Simulation summary

Q: What does r2SCAN+rVV10 shifted to the HSE06 gap give for C4H10Cl2CuN2O4 [C2/c]?
A: The energy at which direct absorption first reaches 1 per micrometre is 3.83 eV, the calculated absorption onset energy minus bandgap is 0.04 eV, the energy at which direct absorption first reaches 10 per micrometre is 5.65 eV, the α at 589 nm (direct transitions only) is 0.00 per μm and the photovoltaic efficiency limit of a 0.5 μm film from direct optical transitions is 0.2 %.